DFT results

InGaZnO4 (amorphous, quench rate = 270 K/ps), O atom (bonded to 1 In and 2 Ga; 2.93 Å from the defect) at an O vacancy holding one H (charge -1; as H on metal; the missing O was bonded to 2 In and 1 Ga; nearest metals Ga at 1.6 Å, In at 2.1 Å, In at 2.7 Å, Ga at 3.5 Å and Ga at 3.6 Å) by LAK on r²SCAN geometries (remark: such values missed their lab check; a learned potential made the glass; it may ionize in a larger cell; metals trap two of the electrons, and in HSE06 such forms are almost never as stable as charge +1) -> ¹⁷O quadrupolar coupling constant C_Q 5.57 MHz